Simulation summary

| Formula | Space group | Case | Theory | Remark | Result |
|---|---|---|---|---|---|
| orthorhombic SiAs<sub>2</sub> | - | small electron polaron | r2SCAN+rVV10 | no self-trapped carrier was found | E<sub>ST</sub> 0.00 eV |
| orthorhombic LaGaO3 | Pnma | self-trapped electron | r2SCAN | no self-trapped carrier was found | E<sub>ST</sub> 0.00 eV |
| ordered Ga<sub>0.25</sub>Al<sub>0.75</sub>Sb | #215 | small electron polaron | r2SCAN+rVV10 | no self-trapped carrier was found | E<sub>ST</sub> 0.00 eV |
| MoO<sub>3</sub> | #33 | small hole polaron | r2SCAN | - | E<sub>ST</sub> 0.35 eV; energy level above the valence band maximum 1.15 eV; lattice deformation energy 0.80 eV; barrier height for site-to-site hopping 0.05 eV |